Calculations on tantalum impurity at the (10-11)[1-210] symmetric tilt boundary in hexagonal close-packed ruthenium (solute coverage of one atom per 0.66 nm²) with PBEsol (remark: the same calculation in r2SCAN missed its lab check) yield a segregation energy from a substitutional site in bulk Ru (negative if bound) (most stable site) of -0.40 eV.